Calculated properties

rev-vdW-DF2//r2SCAN+rVV10 predicts that the reaction N-WCl4* + NH3 → N-WCl3(NH2)* + HCl (co-reactant's ligand exchange; following N-H* + WCl5 → N-WCl4* + HCl; the grafted W is bonded to one N of the surface; one surface proton has also moved) on β-Si3N4(0001) terminated with 6.0 NH2 and 6.0 NH groups per nm² (1.50 nm² cell) (remark: not checked against measurements) has an E_ads before reaction (negative = bound) of -0.88 eV, an E_rxn (separated products vs. separated reactants) of 0.70 eV, a ΔE_rxn from the separated reactants to the separated products, at the most favourable site found of 0.55 eV, a ΔE_rxn from the separated reactants to the adsorbed products, prior to desorption of 0.06 eV and an energy required to desorb the gaseous product of 0.63 eV.
HSE06-D3(BJ)//r2SCAN+rVV10 predicts that the etch step (*Ge)(*GeF)(*Si)SiF + HF(g) → (*Ge)(*GeF)SiF2 + *SiH (HF breaking the Si-Si back bond) on F-terminated Si0.5Ge0.5(100)-(2×1) with one F per dimer atom (at the Si that starts bonded to F at 1.59, Si at 2.35, Ge at 2.39 and Ge at 2.47 Å, whose 2.35 Å bond breaks, 1.22 nm² cell) (remark: not checked against measurements; one random arrangement of the alloy) has an adsorption energy E_ads before reaction (negative = exothermic) of -0.47 eV and an E_rxn (product minus isolated reactants) of -0.68 eV.
HSE06-D3(BJ)//r2SCAN+rVV10 predicts that the reaction SiH2(g) → SiH2* (addition to dangling bonds; the Si atom bridges the two sites) at two neighbouring atoms of a step's edge (bare C and bare C) on otherwise H-covered 4H-SiC(0001) with bilayer steps (2.62 nm² cell) (remark: not checked against measurements; a structure isn't fully relaxed; one of the step's bonds has already formed) has an E_ads before reaction (negative = bound) of -4.02 eV.
HSE06-D3(BJ)//r2SCAN+rVV10 with a ωB97M-V cluster correction predicts that the etch step (*Ge)2(*GeH)GeH + NH3(g) → (*Ge)(*GeH)GeH(NH2) + *GeH (NH3 breaking the Ge-Ge back bond) on (2×1)-reconstructed Ge(100) surface with each dimer atom capped by a single H (1.28 nm² cell) (remark: not checked against measurements) has an adsorption energy E_ads before reaction (negative = exothermic) of -0.29 eV and an E_rxn (product minus isolated reactants) of 0.97 eV.